Calculated properties

With r²SCAN, we obtain for TlCo4S4 (Cmmm) a density ρ of 5.26 g/cc, a cohesive energy of 4.01 eV atom⁻¹ and a total density of states (TDOS) at EF of 0.468 per eV per atom. With r2SCAN+U+rVV10, we obtain for ZnMoCl4 (C2/m, monoclinic) a density ρ of 3.22 g/cc.